Computed values

Ni(CH3N(CH3)CH2C(CH3)O)(dmap) adsorbed on Al-terminated NiAl(100), dmap: 1-dimethylamino-2-propoxide / rev-vdW-DF2 (remark: close to its periodic image, so may depend on the cell's size) / Ni-O bond length of the adsorbed species: 2.17 angstrom / longest C-O bond length in the adsorbate: 1.50 angstrom / longest C-N bond length in the adsorbate: 1.50 angstrom / Ni-N bond length of the adsorbed species: 2.04 angstrom